Computed values

Within r2SCAN+rVV10 with HSE06 band edges, Mo-site Au in 3R-MoS₂ (space group R3m) (under the most favourable growth conditions for the dopant, Δμ_Au = -0.18 eV and Δμ_Mo = -2.97 eV relative to the elemental phases) (remark: the defect may not keep this charge in a larger cell; not checked against measurements) is found to have a formation energy E_f of the defect with charge +3 for a Fermi level at the top of the valence band of 5.17 eV and a formation energy E_f of the defect with charge +2 for a Fermi level at the top of the valence band of 4.43 eV.
Within r2SCAN with HSE06 band edges, Ag on Zr's site in HfZrO4 (space group Cmmm) (in the growth that favours it most, with chemical potentials relative to the elements of 0 eV for Ag and -9.04 eV for Zr) (remark: the host itself is unstable; the chemical potentials are unsure; not checked against measurements) is found to have a formation energy E_f of the defect with charge +1 for a Fermi level at the top of the valence band of 2.86 eV, a formation energy E_f of the defect with charge 0 for a Fermi level at the top of the valence band of 3.82 eV, a formation energy E_f of the defect with charge -1 for a Fermi level at the top of the valence band of 5.01 eV, a formation energy E_f of the defect with charge -2 for a Fermi level at the top of the valence band of 7.03 eV, a formation energy E_f of the defect with charge -3 for a Fermi level at the top of the valence band of 9.72 eV and a defect formation enthalpy with the Fermi energy at midgap of 1.73 eV.
Within r2SCAN+rVV10 with HSE06 band edges, a Na interstitial defect in rhombohedral Bi₂Se₃ (under the most favourable growth conditions for the dopant, Δμ_Na = -1.97 eV relative to the elemental phase) (remark: a lower state may be missing; not checked against measurements) is found to have a formation energy E_f of the defect with charge +1 for a Fermi level at the top of the valence band of -0.16 eV and a defect formation enthalpy with the Fermi energy at midgap of 0.25 eV.
Zn-site In in ordered Mg₀.₅Zn₀.₅O (space group Pmc2₁) (ordered alloy, under the most favorable growth conditions for the defect, Δμ_In = 0 eV and Δμ_Zn = -0.19 eV relative to the elemental phases) was studied in r2SCAN with HSE06 band edges (remark: the host itself is unstable; the chemical potentials are unsure; not checked against measurements), where its formation energy E_f of the defect with charge +1 for a Fermi level at the top of the valence band equals -2.49 eV, its formation energy E_f of the defect with charge -1 for a Fermi level at the top of the valence band equals 5.75 eV and its defect formation enthalpy with the Fermi energy at midgap equals -0.56 eV.
Bi-site Co in Bi1 Sb1 Te3 (space group P2/m) (ordered alloy, under the most favorable growth conditions for the defect, Δμ_Co = -0.37 eV and Δμ_Bi = -0.49 eV relative to the elemental phases) was studied in r2SCAN+rVV10 with HSE06 band edges (remark: an unsure finite-size correction; not checked against measurements), where its formation energy E_f of the defect with charge -1 for a Fermi level at the top of the valence band equals 1.27 eV, its formation energy E_f of the defect with charge -2 for a Fermi level at the top of the valence band equals 1.68 eV and its defect formation enthalpy with the Fermi energy at midgap equals 0.97 eV.
Within HSE06, a Ta interstitial defect in ordered In₀.₅Al₀.₅P (space group P-4m2) (μi = μi(pure element) for every species) (remark: a lower state may be missing; a hybrid suits this metal reservoir poorly; not checked against measurements) is found to have a formation energy E_f of the defect with charge -1 for a Fermi level at the top of the valence band of 6.63 eV.
Within r2SCAN with HSE06 band edges, In-site Ni in ordered In₀.₂₅Al₀.₇₅P (space group P-43m) (ordered alloy, under the most favorable growth conditions for the defect, Δμ_Ni = -0.66 eV and Δμ_In = -0.45 eV relative to the elemental phases) (remark: the defect may not keep this charge in a larger cell; not checked against measurements) is found to have a formation energy E_f of the defect with charge +3 for a Fermi level at the top of the valence band of 2.78 eV and a formation energy E_f of the defect with charge +2 for a Fermi level at the top of the valence band of 2.16 eV.
Within r2SCAN with HSE06 band edges + a polaron self-interaction correction, Al-site Ca in normal spinel MgAl₂O₄ (under the most favourable growth conditions for the dopant, Δμ_Ca = -5.35 eV and Δμ_Al = -6.77 eV relative to the elemental phases) (remark: not converged with the cell's size; not checked against measurements) is found to have a formation energy E_f of the defect with charge 0 for a Fermi level at the top of the valence band of 3.09 eV.
Cu-site Ir in Cu2 O1 (space group Pn-3m) (under the most favourable growth conditions for the dopant, Δμ_Ir = 0 eV and Δμ_Cu = 0 eV relative to the elemental phases) was studied in r2SCAN with HSE06 band edges (remark: not checked against measurements), where its formation energy E_f of the defect with charge +1 for a Fermi level at the top of the valence band equals 1.30 eV, its formation energy E_f of the defect with charge 0 for a Fermi level at the top of the valence band equals 2.19 eV, its formation energy E_f of the defect with charge -1 for a Fermi level at the top of the valence band equals 3.84 eV, its formation energy E_f of the defect with charge -2 for a Fermi level at the top of the valence band equals 5.75 eV and its defect formation enthalpy with the Fermi energy at midgap equals 2.19 eV.
Ce-site Pb in ceria (CeO₂) (μi = μi(pure element) for every species) was studied in HSE06 (remark: not converged with the cell's size; a hybrid suits this metal reservoir poorly; not checked against measurements), where its formation energy E_f of the defect with charge +4 for a Fermi level at the top of the valence band equals 5.96 eV.
Within r2SCAN+rVV10 with HSE06 band edges, interstitial Ta in rhombohedral Bi2Te3 (space group R-3m) (in the growth that favours it most, with chemical potentials relative to the elements of -0.38 eV for Ta) (remark: a lower state may be missing; an unsure finite-size correction; not checked against measurements) is found to have a formation energy E_f of the defect with charge +5 for a Fermi level at the top of the valence band of 0.15 eV.
Within r2SCAN with HSE06 band edges, interstitial Ag in α-NbO2 (space group I41/a) (in the growth that favours it most, with chemical potentials relative to the elements of 0 eV for Ag) (remark: a lower state may be missing; not checked against measurements) is found to have a formation energy E_f of the defect with charge +1 for a Fermi level at the top of the valence band of 4.03 eV and a defect formation enthalpy with the Fermi energy at midgap of 4.78 eV.
Within r2SCAN with HSE06 band edges, O-site As in O4 Sn1 Zn2 (space group P4₁22) (Wyckoff site 8d, coordinated by 3 Zn and 1 Sn, average bond length 2.04 Å, under the growth conditions most favorable for the defect, Δμ_As = 0 eV, Δμ_O = -2.62 eV) (remark: a lower state may be missing; not checked against measurements) is found to have a formation energy E_f of the defect with charge +1 for a Fermi level at the top of the valence band of 1.09 eV, a formation energy E_f of the defect with charge 0 for a Fermi level at the top of the valence band of 3.24 eV and a formation energy E_f of the defect with charge -1 for a Fermi level at the top of the valence band of 6.22 eV.
Vanadium (V, which isn't a vacancy) on Mg's site in Mg3CdTe4 (space group P-43m) (an ordered alloy, in the growth that favours it most, with chemical potentials relative to the elements of -0.25 eV for V and -1.02 eV for Mg) was studied in r2SCAN+rVV10 with HSE06 band edges (remark: not checked against measurements), where its formation energy E_f of the defect with charge +1 for a Fermi level at the top of the valence band equals -0.10 eV, its formation energy E_f of the defect with charge 0 for a Fermi level at the top of the valence band equals 1.16 eV, its formation energy E_f of the defect with charge -1 for a Fermi level at the top of the valence band equals 4.01 eV and its defect formation enthalpy with the Fermi energy at midgap equals 1.16 eV.
Y-site Au in Y₃Al₅O₁₂ garnet (μi = μi(pure element) for every species) was studied in HSE06 (remark: a hybrid suits this metal reservoir poorly; not checked against measurements), where its formation energy E_f of the defect with charge -2 for a Fermi level at the top of the valence band equals 18.02 eV.
A K interstitial defect in ordered AlSb₀.₅As₀.₅ (space group P-4m2) (ordered alloy, at the chemical-potential limit that minimizes the defect formation energy, μ_K = -0.99 eV referenced to the element) was studied in r2SCAN+rVV10 with HSE06 band edges + a hydrogenic model with r2SCAN's band mass (remark: a lower state may be missing; not checked against measurements), where its formation energy E_f of the defect with charge 0 for a Fermi level at the top of the valence band equals 3.12 eV.
Pd on La's site in rhombohedral LaAlO3 (space group R-3c) (with the pure elements as reservoirs) was studied in HSE06 (remark: a hybrid suits this metal reservoir poorly; not checked against measurements), where its formation energy E_f of the defect with charge -3 for a Fermi level at the top of the valence band equals 18.70 eV.
Within HSE06, Dy-site Fe in Dy2 O3 (space group Ia-3) (Wyckoff 8a site with 6 O neighbours, mean distance 2.28 Å, chemical potentials set to the elemental phases) (remark: a hybrid suits this metal reservoir poorly; the guest's 4f shell is frozen; not checked against measurements) is found to have a formation energy E_f of the defect with charge -1 for a Fermi level at the top of the valence band of 8.79 eV.
Sb-site S in ordered AlSb₀.₇₅As₀.₂₅ (space group P-43m) (ordered alloy, under the most favorable growth conditions for the defect, Δμ_S = -2.1 eV and Δμ_Sb = -0.48 eV relative to the elemental phases) was studied in r2SCAN+rVV10 with HSE06 band edges (remark: not checked against measurements), where its formation energy E_f of the defect with charge +1 for a Fermi level at the top of the valence band equals 0.06 eV, its formation energy E_f of the defect with charge -1 for a Fermi level at the top of the valence band equals 2.94 eV and its defect formation enthalpy with the Fermi energy at midgap equals 0.77 eV.
Within r2SCAN with HSE06 band edges, Sr-site Nb in cubic SrTiO₃ (space group Pm-3m) (under the most favourable growth conditions for the dopant, Δμ_Nb = -0.19 eV and Δμ_Sr = -2.83 eV relative to the elemental phases) (remark: not checked against measurements) is found to have a formation energy E_f of the defect with charge +3 for a Fermi level at the top of the valence band of -7.55 eV, a formation energy E_f of the defect with charge +2 for a Fermi level at the top of the valence band of -4.62 eV and a defect formation enthalpy with the Fermi energy at midgap of -2.55 eV.
Pb-site Ag in O6 Pb2 Ti1 Zr1 (space group R3m) (3a site, 9-fold coordinated by O, average neighbour distance 2.77 Å, at the chemical potentials giving the lowest formation energy, μ_Ag = 0 eV and μ_Pb = -1.39 eV referenced to the elements) was studied in r2SCAN with HSE06 band edges + a polaron self-interaction correction (remark: not checked against measurements), where its formation energy E_f of the defect with charge 0 for a Fermi level at the top of the valence band equals 1.70 eV.
In-site Sc in ordered In₀.₂₅Al₀.₇₅As (space group P-43m) (ordered alloy, under the most favorable growth conditions for the defect, Δμ_Sc = -3.19 eV and Δμ_In = -0.78 eV relative to the elemental phases) was studied in r2SCAN with HSE06 band edges (remark: not checked against measurements), where its formation energy E_f of the defect with charge 0 for a Fermi level at the top of the valence band equals 1.42 eV, its formation energy E_f of the defect with charge -1 for a Fermi level at the top of the valence band equals 3.81 eV and its defect formation enthalpy with the Fermi energy at midgap equals 1.42 eV.
An Ar interstitial defect in α-Ga₂O₃ (under the most favourable growth conditions for the dopant, Δμ_Ar = 0 eV relative to the elemental phase) was studied in r2SCAN with HSE06 band edges (remark: a lower state may be missing; the guest may have taken a host atom's site; an unsure finite-size correction; not checked against measurements), where its formation energy E_f of the defect with charge +4 for a Fermi level at the top of the valence band equals 2.65 eV.
Ga-site Mo in ordered Ga₀.₂₅Al₀.₇₅P (space group P-43m) (ordered alloy, under the most favorable growth conditions for the defect, Δμ_Mo = -0.47 eV and Δμ_Ga = -0.1 eV relative to the elemental phases) was studied in r2SCAN with HSE06 band edges (remark: an unsure finite-size correction; not checked against measurements), where its formation energy E_f of the defect with charge +3 for a Fermi level at the top of the valence band equals 2.31 eV.